According to r2SCAN+D3(BJ), a two-dimensional crystal of Hf1 S3 Se3 Sn2 (space group R3, no. 146) (2L) (remark: doubtful) has an ionisation energy of 6.3 eV.
At the HISS level, a (11-20)-oriented surface of Bi1 Ge1 Na1 Te3 (space group P3m1, no. 156) (slab thickness = 6.5 Å) shows an ionisation energy of 5.1 eV.
At the PBEsol level, a (0 1 0)-oriented surface of As1 Bi1 S3 (space group Pnma, no. 62) (slab thickness = 5.7 Å) shows an ionisation energy of 5.6 eV.
According to r2SCAN, a (0 1 0)-oriented surface of Cu1 La1 Sr1 Te3 (space group P2₁/m, no. 11) (slab thickness = 4.4 Å) has an ionisation energy of 5.1 eV.
According to r2SCAN, a neutral Te-site vacancy (V_Te) (site 1 of 3) in a sheet of ordered W₀.₅Mo₀.₅Se₀.₅Te₁.₅ (36-atom supercell) (remark: doubtful) has an ionisation energy of 5.2 eV.
At the r2SCAN level, a (0 0 1)-oriented surface of scheelite-type holmium orthovanadate (slab thickness = 5.5 Å) shows an ionisation energy of 7.4 eV.
According to rMS-RPBEl, a (0 0 1)-oriented surface of Cs1 Ga1 Hg2 Te4 (space group I222, no. 23) (slab thickness = 9.4 Å) has an ionisation energy of 5.3 eV.
At the LDA level, a two-dimensional crystal of germanium diiodide (space group R-3m, no. 166) (3L) shows an ionisation energy of 6.0 eV.